DFT results

Compound; Symmetry; Case; Method; Theoretical bandgap [eV]
orthorhombic Eu2MgZnAl6; C222; +3% biaxial strain in the (100) plane, other dimensions held; HISS; 0.0